crystal & functional & remark & rate per path of hopping in the easiest direction (25 °C) [s⁻¹] & rate per path of hopping in the easiest direction (100 °C) [s⁻¹] & rate per path of hopping in the easiest direction (250 °C) [s⁻¹] & rate per path of hopping in the easiest direction (400 °C) [s⁻¹] \\
\hline
Ru self-adatom on Ru(0001) & transition-state theory on r2SCAN+rVV10 & this method missed its lab check on barriers; functionals disagree on its spin & 130000 & 3.9e+06 & 1.9e+08 & 1.7e+09 \\
single Mo atom adsorbed on a pseudomorphic Ru bilayer on Cu(111) & transition-state theory on RPBE & not checked against measurements; the adatom is partly embedded, or the surface buckles under it; probably depends on the cell's size; the added element's arrangement is assumed; the prefactor is assumed, and may be tenfold off & 2.7e-07 & 0.0027 & 100 & 38000 \\